We ran r2SCAN meta-GGA on a Ga atom (bonded to 4 O at 1.81 to 1.90 Å) (the lower in coupling of 2 such) in low-density a-InGaZnO4 model with ρ = 5.24 g·cm⁻³ (defect-free quenched configuration #4) (remark: such values missed their lab check; a learned potential made the glass) and found that its C_Q (e²qQ/h) of ⁷¹Ga is 18.2 MHz and its electric field gradient asymmetry parameter is 0.55.